{"compound": "amorphous In-Ga-Zn-O (In:Ga:Zn = 3:1:2)", "system": "O atom (bonded to 4 In and 1 Zn; to 3 In and 1 Zn without the defect; 3.08 Å from the defect) at an O vacancy (charge 0; the missing O was bonded to 4 In; nearest metals In at 2.0 Å, In at 2.1 Å, In at 2.2 Å, In at 2.6 Å and Ga at 3.5 Å)", "method": "LAK on r2SCAN geometries", "remark": "such values missed their lab check; a learned potential made the glass; includes a lasting rearrangement of the glass", "¹⁷O quadrupole coupling C_Q (eQV_zz/h) [MHz]": 2.79}
{"compound": "the reaction CCHC* → CHC* + C* on Rh(111) precovered with 4.0 C per nm²", "system": "1.01 nm² cell", "method": "rev-vdW-DF2", "remark": "this method missed its lab check on clean surfaces' barriers; the layer rearranges into a higher form than its reference, and a lower one may exist", "Ea from the adsorbed reactant [eV]": 1.44, "activation barrier for the back reaction starting from separately adsorbed products [eV]": 0.87, "ETS(covered) − ETS(clean), both relative to the gas phase [eV]": 0.88}
{"compound": "Al(EtCp)Cl adsorbed on Al-terminated NiAl(100)", "method": "rev-vdW-DF2", "remark": "an adsorbate's ring lies on the surface, and has nearly left its metal; some starts fell apart, so it may be short-lived", "shortest Al_ads–Al_surf distance [Å]": 2.54, "shortest interfacial C–Al bond, adsorbate C to surface Al [Å]": 2.03, "shortest interfacial Cl–Al bond, adsorbate Cl to surface Al [Å]": 2.37, "r_max(C–C), adsorbate-internal bonds [Å]": 1.57, "intra-adsorbate Al–C bond length [Å]": 1.97, "intra-adsorbate Al–Cl bond length [Å]": 2.34}
{"compound": "free-standing wz-GaN(0001) (bulk space group P6_3mc, thickness of 7 cation layers)", "system": "2×2 cell, with 3 × (OH⁻ added on the positive face and H⁺ added on the negative face) per 35 Å² cell", "method": "PBEsol on r2SCAN+rVV10 geometries", "remark": "not checked against measurements", "γ_surf (mean of both faces, relative to the crystal and free H2O at 0 K) [J/m²]": 0.24, "total energy referenced to the bulk P63mc wurtzite crystal and isolated H2O molecules (T = 0 K) [meV per cation]": 37.8, "ΔE_rxn per pair of charges added to the faces (clean-slab reference, H2O consumed, exothermic if negative) [eV]": -4.194}
{"compound": "amorphous gallium-zinc oxide (2:1 Ga:Zn)", "system": "Ga atom (bonded to 4 O; 2.49 Å from the defect) at interstitial H (charge -1; as a hydroxyl; nearest metals Zn at 2.3 Å, Ga at 2.4 Å, Ga at 2.5 Å, Zn at 2.6 Å and Ga at 3.3 Å)", "method": "r2SCAN", "remark": "such values missed their lab check; a learned potential made the glass; it may ionize in a larger cell; metals trap two of the electrons", "⁷¹Ga quadrupole coupling constant (C_Q) [MHz]": 11.9, "quadrupole asymmetry parameter η": 0.85}
{"compound": "amorphous Ga-Zn oxide (Ga:Zn = 1:1)", "system": "Ga atom (bonded to 4 O; 3.95 Å from the defect) at interstitial H (charge -1; as H on metal; nearest metals Zn at 1.7 Å, Zn at 1.7 Å, Ga at 2.6 Å, Ga at 3.0 Å and Zn at 3.4 Å)", "method": "r2SCAN", "remark": "such values missed their lab check; a learned potential made the glass; the structure isn't a minimum in HSE06; usually not the lowest form at this charge", "⁷¹Ga quadrupole coupling constant (C_Q) [MHz]": 16.2, "quadrupole asymmetry parameter η": 0.46}
{"compound": "MoSi2", "space_group": "I4/mmm", "system": "Zr migration by the vacancy mechanism, on Mo's site, paired with a vacancy of Mo", "method": "RPBE on r2SCAN geometries", "remark": "not checked against measurements; an upper bound; activation energies built on it missed their lab check", "migration barrier within the (001) plane [eV]": 5.64, "highest saddle-point energy for solute jumps, relative to the most stable solute–vacancy pair [eV]": 3.63}
{"compound": "the gas-phase reaction Ru(dmpd)2 + C6H5OH → Ru(OC6H5)(dmpd) + Hdmpd", "system": "second reactant: a molecular model of a phenolic hydroxyl; surface modeled: an oxidised carbon mask, or a resist; Hdmpd: 2,4-dimethyl-1,3-pentadiene, dmpd: 2,4-dimethylpentadienyl", "method": "PBE0-D3(BJ)//ωB97X-D3(BJ)", "remark": "not checked against measurements; the saddle lies below the separated products; part of the path wasn't followed, so the barrier may be higher", "enthalpic barrier at 298 K from infinitely separated reactants along the singlet reaction path [kJ/mol]": 51.0}